Computed values

We ran detailed balance with unit sticking on optB88-vdW//rev-vdW-DF2 on CH3CHCH2* on Si-terminated t-MoSi2(112) (remark: the same calculation in rev-vdW-DF2 missed its lab check on binding energies) and found that its common logarithm of the desorption rate coefficient k_des in s⁻¹ at 200 °C is 5.2, its common logarithm of the desorption rate coefficient k_des in s⁻¹ at 300 °C is 7.4 and its common logarithm of the desorption rate coefficient k_des in s⁻¹ at 400 °C is 8.9.

We ran r²SCAN+rVV10 on a C atom (in C3H9O3Si; bonded to 2 H, O and Si) of the adsorbed product of the step O-SiMe3* + O3 → O-SiMe2(CH2-OOOH)* (earlier: SiMe3(NMe2) binds at O-H and loses NMe2 as HNMe2) on silanol-terminated SiO2 (α-cristobalite, (101) face) with 4.9 single ≡Si–OH sites per nm² (surface concentration Γ = 0.61 nm⁻²) (remark: the product may have lower forms) and found that its shortest C–H bond is 1.09 Å, its max. C-H bond distance is 1.10 Å, its C–O bond length is 1.42 Å, its C–Si bond length is 1.89 Å and its height z (z = 0 at the top heavy atom of the adsorbate-free surface) is 2.3 Å.

We ran ωB97X-D3(BJ) on gaseous CuCp(OH2) (name: aqua(cyclopentadienyl)copper) and found that its Hirshfeld charge on Cu is 0.31 e, its Hirshfeld charge on the Cp ligand is -0.48 e and its Hirshfeld charge on the aqua ligand is 0.17 e.

We ran LAK on r²SCAN geometries on an O atom (bonded to 3 Ga and 1 Zn; to 2 Ga and 1 Zn without the defect; 3.52 Å from the defect) at interstitial H (charge -1; as a hydroxyl; nearest metals Ga at 2.4 Å, Zn at 2.4 Å, Ga at 2.7 Å, Ga at 2.8 Å and Ga at 2.8 Å) in gallium zinc oxide (amorphous, 1 Ga per 1 Zn) (remark: such values missed their lab check; a learned potential made the glass; metals trap two of the electrons, and in HSE06 such forms are almost never as stable as charge +1; includes a lasting rearrangement of the glass; the sign means little, as η is near 1) and found that its ¹⁷O QCC (C_Q) is 2.74 MHz.

When AlMe2Cl adsorbed on 4H-SiC(0001), with one H on each top Si atom (intact molecule, surface coverage 1.02 nm^-2) is calculated with rev-vdW-DF2//r²SCAN+rVV10 (remark: not checked against measurements; counts from the monomer, though the vapour can be largely dimers), the adsorption energy E_ads (negative = exothermic) is -0.37 eV.

We ran HSE06 on r²SCAN geometries on an O atom (bonded to 3 In; 2.58 Å from the defect) at interstitial H (charge -1; as H on metal; nearest metals Zn at 1.9 Å, In at 1.9 Å, In at 2.1 Å, In at 3.2 Å and In at 3.3 Å) in amorphous In-Ga-Zn oxide (In:Ga:Zn = 2:2:1) (remark: such values missed their lab check; a learned potential made the glass; usually not the lowest form at this charge) and found that its ¹⁷O QCC (C_Q) is 2.94 MHz.

We ran r²SCAN+rVV10 on a theta-Al2O3 (100) slab model (space group C2/m, 6 cation layers, no substrate) (indexing cell: 11.8 × 2.9 × 5.6 Å, in-plane lattice: relaxed, reference area: as cut, surfaces: bare) (remark: not checked against measurements) and found that its specific surface energy (mean of both faces) is 0.97 J/m², its energy relative to the bulk α (corundum, R-3c) phase is 240.9 meV per cation, its energy of the crystal that it was cut from relative to the bulk α (corundum, R-3c) phase is 76.9 meV per cation and its absolute value of the vacuum-level discontinuity across the film is 0.00 eV.

We ran DFT (r2SCAN) on an O atom (bonded to 3 Zn; 2.90 Å from the defect) at interstitial H (charge -1; as a hydroxyl; nearest metals Ga at 2.4 Å, Zn at 2.4 Å, Zn at 2.6 Å, Zn at 2.7 Å and Zn at 2.9 Å) in amorphous In-Ga-Zn oxide (In:Ga:Zn = 2:1:2) (remark: such values missed their lab check; a learned potential made the glass; metals trap two of the electrons, and in HSE06 such forms are almost never as stable as charge +1; includes a lasting rearrangement of the glass) and found that its ¹⁷O QCC (C_Q) is 3.84 MHz and its quadrupolar asymmetry parameter η_Q is 0.57.

When the reaction Ir(CH3)(CO)3* + H* → Ir(CO)3* + CH4* on the Al/Ir-terminated IrAl(110) surface is calculated with rev-vdW-DF2 (remark: this method missed its lab check), the barrier height from the separately adsorbed reactants is 1.00 eV.

When the protonolysis reaction AlH(CH3)2(g) + N2H4(g) → AlH(NH2NH)(CH3)(g) + CH4(g) is calculated with PW6B95-D3(BJ)//ωB97X-D3(BJ) (remark: the same calculation in ωB97M-V missed its lab check on activation energies), the enthalpy of the singlet transition state relative to the separated reactants at 298 K is 14.7 kJ mol⁻¹.

We ran r²SCAN+rVV10//rev-vdW-DF2 on the reaction Ni(CH2CHCH2)2(g) + 6 SiH2I2(g) → NiSi2(s) + 4 SiHI3(g) + 2 CH3CHCH2(g) + 3 H2(g) (remark: this method missed its lab check, putting depositions too far uphill) and found that its electronic energy change of the reaction, ΔE is -3.15 eV, its Δ_rG at 200 °C, p_i = 1 bar for every gas is -4.02 eV, its Δ_rG at 300 °C, p_i = 1 bar for every gas is -4.22 eV and its Δ_rG at 400 °C, p_i = 1 bar for every gas is -4.42 eV.

We ran rev-vdW-DF2 on the band of the skeletal bend at N bonded to two C and two Ru (mixed with the rock of CH3 bonded to N; symmetric Ru-N stretch of N bonded to two C and two Ru; the highest in wavenumber of 3 such; one mode per cell) at the reacting site before the step NMe2* + H* → HNMe2 (earlier: HNMe2 dissociates at a bond to H) on clean Ru(0001) (1.0 nm² per periodic cell) (remark: not checked against measurements) and found that its integrated IR absorption intensity per cell, polarised along the surface normal is 0.0 km/mol.

When gaseous B(SiMe3)Cl2⁺ (doublet, cation of: dichloro(trimethylsilyl)borane) is calculated with ωB97X-D3(BJ), the E_ZPE is 3.194 eV.

We ran transition-state theory on r²SCAN+rVV10 on the reaction Ru(tmm)(CO)3 → C7H5O3Ru* + H* (by C-H scission; Ru(tmm)(CO)3 = tricarbonyl(trimethylenemethane)ruthenium) at a full inhibitor layer of butanethiol (bound by BuSH → C4H9* + S* + ½ H2; 2.7 per nm²) on clean W(110) (1.48 nm² surface unit cell, gas-phase pressure of 10 Pa) (remark: not checked against measurements; an unconfirmed saddle; assumes that the H is carried off; the inhibitors move aside, over an unknown barrier; with estimated vibrations) and found that its log10(net TOF / s⁻¹) at 150 °C, without competing reactions is -7.1, its log10(net TOF / s⁻¹) at 250 °C, without competing reactions is -6.4 and its log10(net TOF / s⁻¹) at 350 °C, without competing reactions is -5.8.

We ran ωB97M(2)//PBE0-D3(BJ) on the gas-phase reaction ZnMe(OEt) → ZnMe(OH) + C2H4 (remark: not checked against measurements) and found that its reaction enthalpy at 298 K is 49.7 kJ mol⁻¹.

When the dissociation of SiHOCH(CH2N(CH3)2)(CH3)* into dmap* and SiH* on the Cu(111) surface (dmap: 1-dimethylamino-2-propoxide) is calculated with harmonic transition-state theory on RPBE//rev-vdW-DF2, the log₁₀ of the forward rate constant k_f (s⁻¹) at 200 °C is -2.6, the log₁₀ of the forward rate constant k_f (s⁻¹) at 300 °C is 0.1, the log₁₀ of the forward rate constant k_f (s⁻¹) at 400 °C is 1.9 and the log₁₀(k_−1/s⁻¹), reverse step, per site with θ = 1 for each reacting adsorbate, T = 300 °C is 8.5.